DFT results

Crystal & Space group & Theory & Average distance from Sn to its 4 nearest neighbors [Å] \\
\hline
Sn2Cd2PAs3 & C2 & r²SCAN & 2.599 \\
Li4SnSiS6 & P1 & HSE & 2.405 \\
AgSn2As3 (silver tin arsenide) & Cc & GGA-PBEsol & 2.648 \\
In2Sn2O7 (indium tin oxide) & C2/m & HSE & 1.960 \\
Be2Sn2PAs3 & C2 & HSE & 2.583 \\
SnSeTe & C2 & GGA-PBEsol & 2.720 \\